C₂CuN₂Tl in P2₁/c by a learned potential, on a structure that the potential relaxed and DFT didn't → mean atomic volume of the structure optimised with a machine-learned potential and not with DFT 17.98 Å³ per atom, ΔEf with both energy and relaxation from an ML potential instead of DFT 0.313 eV/atom, machine-learned force field energy above the hull of competing phases (MLFF-optimised geometry, not optimised by DFT) 328 meV per atom
Ti₃Fe₁₃Co₄ intermetallic in I4/mcm by DFT (r2SCAN) → ρ_calc 7.15 g/cm^3, E_hull (compound itself excluded from the hull) 364 meV per atom, atomisation energy per atom 4.51 eV/atom, density of states at the Fermi level 0.63 per eV per atom
LiCu₂Sn intermetallic in P6₃/mmc by DFT (r2SCAN) → bulk modulus K 86 GPa
CrSi2O5 in Pmma by r2SCAN+U → E_form -2.8 eV/atom